Calculations on Cu4SnGeTe6 in Cm, #8 (under uniaxial strain of +1% in the [010] direction) with PET-OMat-S (machine-learned potential) yield a volume of 29 Å³ per atom.